Ag2CuCoO4 [P2/m], no spin by DFT-r2SCAN → E_form -0.72 eV atom⁻¹
orthorhombic Al4RhSr [Pmma, no. 51] by r2SCAN+rVV10 → E_form -0.59 eV atom⁻¹